{"compound": "Ge", "space_group": "Fd-3m", "system": "ordered O-for-Ge substitution (1 per 16 Ge sites), charge-neutral Ge15O supercell, space group Imm2, [111] tensile loading, all other stresses zero", "method": "r2SCAN", "remark": "the cell distorts with no load, and only one orientation of that was followed", "lateral strain in the [01-1] direction at 1% elongation [%]": -0.1, "lateral strain in the [01-1] direction at 2.5% elongation [%]": -0.3, "lateral strain in the [01-1] direction at 5% elongation [%]": -0.6, "lateral strain in the [01-1] direction at 7.5% elongation [%]": -0.8, "lateral strain in the [01-1] direction at 10% elongation [%]": -0.9, "lateral strain in the [01-1] direction at 12.5% elongation [%]": -1.2}